Crystal, Space group, System, Theory, Volume [Å³ per atom]
Br3ClCsInRb2, Pm, -, r²SCAN, 41.0
TiIr7, Fm-3m, -, HSE06, 14.0
GaInN5Y3, Imm2, -, vdW-DF3-opt2, 13.4
C4Si2VW, P3m1, -, HSE06, 11.1
BrHLu, R-3m, -, HSE06+D3(BJ), 18.0
Ge4Nb4Ta2TiZr, I4mm, -, r²SCAN, 17.4
LiHgBr3, C2/m, -1% biaxial strain in the (001) plane, HSE06+D3(BJ), 27.5
Ti4MoCo5, P4/mmm, -, SevenNet-0 (machine-learned potential), 13.1